Simulation summary

PBEsol run on intermetallic Ca2Ni (Pnma) finished: density of states within about 0.4 eV of the Fermi level = 0.799 states/eV per atom, shear modulus (Hill average) = 14.46 GPa, Young's modulus (Hill average) = 36.68 GPa, Poisson's ratio (Hill average) = 0.268, longitudinal speed of sound in a polycrystal = 4.056 km/s, transverse speed of sound in a polycrystal = 2.283 km/s
HSE06 run on ordered Si0.5Ge0.25Sn0.25 (I212121), neutral Sn-on-Si antisite (next to 2 Ge and 2 Si), 32 atoms/cell finished: calculated widest gap near the Fermi level = 0.790 eV, calculated gap between filled and empty levels = 0.790 eV
r2SCAN run on KHgS (potassium mercury sulfide) (C2/m) finished: mean electron effective mass = 0.37 m_e
HSE06 run on Nb4AlB (niobium aluminum boride) (P4/mcc), (1 0 1) slab, film thickness 7.7 Å (remark: doubtful: it includes the strain energy of another functional's geometry) finished: surface energy = 2.76 J/m2
HSE06 run on MnWO4 (manganese tungsten oxide) (Cmcm), neutral W self-interstitial, 36-atom supercell, referenced to the pure elements (remark: not the ground state; doubtful: it includes the strain energy of another functional's geometry) finished: formation energy = 5.60 eV
PBEsol run on PtPdTe2Se2 (Pc), P substituting for Te (next to 1 Pd, 2 Pt and 1 Se), 1 in 8 finished: calculated gap between filled and empty levels = 0.000 eV
MS-B86bl run on L12 AgCu3, (1 1 1) slab, film thickness 8.6 Å finished: density of states within about 0.2 eV of the Fermi level = 0.268 states/eV per atom
PBEsol run on intermetallic Nb6RuPd (Pm-3) finished: density of states within about 0.4 eV of the Fermi level = 0.858 states/eV per atom
r2SCAN run on CdHg5Te6 (P1), Zn substituting for Hg (site 3 of 5), 1 in 10 finished: substitution energy = -0.63 eV
r2SCAN run on Cl6 Ge1 Rb1 Sc1 (P312), (11-20) slab, film thickness 13.3 Å finished: electron affinity = 3.21 eV
BLYP run on intermetallic Sr2Pt4Ga3Bi (C222) finished: density of states within about 0.4 eV of the Fermi level = 0.442 states/eV per atom
MS-PBEl run on Ge1 Mg2 O4 (Pbam), (1 1 0) slab, film thickness 8.9 Å finished: electron affinity = 3.01 eV